First-principles data

* ZrSO [Pnma, no. 62]: r2SCAN+D3(BJ) (remark: doubtful) effective mass of electrons 2.91 m_e
* Sn6H16O4P2 [P-1, no. 2]: HSE06+D3 average volume per atom 16 A^3/atom
* ordered GaP0.8Sb0.2 [R3m, no. 160]: DFT-PBEsol formation enthalpy -0.3 eV per atom
* Al2Ni9Si [P4/mmm, no. 123], at 4.5 GPa: DFT-r2SCAN density of states within about 0.4 eV of the Fermi energy 0.872 states/eV per atom
* BeO2 [Pa-3, no. 205]: DFT-PBEsol bulk modulus K 214 GPa
* CuFr2F5 [P4/mmm, no. 123]: r2SCAN+SOC theoretical bandgap energy 0.0 eV
* CuBa4 [Fdd2, no. 43]: MACE-MPA-0 (machine-learned potential) (remark: without LO-TO splitting) maximum zone-center phonon frequency (no LO-TO splitting) 114 cm⁻¹
* Cu3V [P6_3/mmc, no. 194]: DFT-HSE06 (remark: not the ground state) density of states within about 0.2 eV of the Fermi energy 0.338 states/eV per atom, near-E_F spin polarization 0.69 %, largest on-site spin moment 2.464 Bohr magnetons, relative total energy (P4/mmm phase taken as zero) -38.21 meV/atom